Compound; System; Functional; Remark; Isotropic ²⁷Al hyperfine coupling a [MHz]; Axial ²⁷Al hyperfine coupling b (A∥ = a + 2b) [MHz]
w-aluminium nitride; defect pair of Ge incorporated on the Al sublattice and an Al monovacancy, charge +1, spin 3/2, about Cs symmetry, nucleus: Al with 4 N at 1.87 to 1.88 Å, 1.88 Å from the atom with the most spin, mean of 2 alike; HSE06; the isotropic part lacks core polarization; -9.43; 0.43
alpha-aluminium oxide; defect pair of Zn incorporated on the Al sublattice and a H interstitial defect, charge +1, spin 1/2, about C1 symmetry, nucleus: Al with 6 O at 1.83 to 2.11 Å, 1.98 Å from the atom with the most spin; r2SCAN on HSE06 geometries; the isotropic part lacks core polarization; -11.5; 0.64